Computed values

formula & space group & theory & volume [Å³/atom] \\
\hline
Rh2HfSn & I4/mmm & DFT-r2SCAN & 16.7 \\
NaAlTe2 & I4/mcm & DFT-r2SCAN & 29.4 \\
AgScTe2 & P-3m1 & r2SCAN+rVV10 & 26.1 \\
Sc7As2Te2 & Imm2 & r2SCAN+rVV10 & 21.9 \\